Compound	System	Theory	Result
clean Al(111) surface after addition of 4.8 F/nm²	recoil ejection of AlF from the surface, 5.486 eV outward recoil normal to the surface applied to all of AlF including shared ligands, one trajectory, 8 Al-Al and 1 F-Al bonds to the surface, Al 4.36 Å below the highest atom, A = 0.83 nm², T = 0 K	r²SCAN molecular dynamics	largest displacement in the slab (as the AlF comes clear) 1.75 Å
Br-terminated Si(100)-(2×1) (one Br per dimer atom)	recoil ejection of SiBr from the surface, single trajectory, recoil energy 17.36 eV, whole SiBr group kicked along the outward surface normal, 3 Si–Si bonds to the surface, group's Si atom 2.10 Å below the topmost atom, 1.18 nm² cell, 0 K	r²SCAN molecular dynamics	largest displacement in the slab (as the SiBr comes clear) 0.50 Å
clean W(110) surface after addition of 7.1 Cl/nm²	recoil ejection of WCl from the surface, single trajectory, E_recoil = 12.68 eV, whole-group kick of WCl (shared ligands counted) outward along the normal, 10 W-W + 1 W-Cl + 2 Cl-W anchoring bonds, W depth 1.93 Å below the highest atom, 0.85 nm² cell at 0 K	r²SCAN molecular dynamics	largest displacement in the slab (as the WCl comes clear) 1.06 Å
clean Cu(111) surface after addition of 6.1 O/nm²	recoil ejection of CuO from the surface, 7.654 eV outward recoil normal to the surface applied to all of CuO including shared ligands, one trajectory, 9 Cu-Cu and 2 O-Cu bonds to the surface, Cu 1.13 Å below the highest atom, A = 0.66 nm², T = 0 K	r²SCAN molecular dynamics	largest displacement in the slab (as the CuO comes clear) 0.43 Å
initially bare TiN(100), then modified (N replaced by 2 O: 2.8 per nm²)	recoil ejection of TiO3 from the surface, kick along the outward normal to the group TiO3 as a whole with ligands that it shared with its neighbours, which has 3 Ti-N and 8 O-Ti bonds to the surface and whose Ti lies 1.64 Å below the highest atom, 0.71 nm² cell at 0 K, one trajectory after a recoil of 19.26 eV	r²SCAN molecular dynamics	largest displacement in the slab (as the TiO3 comes clear) 0.49 Å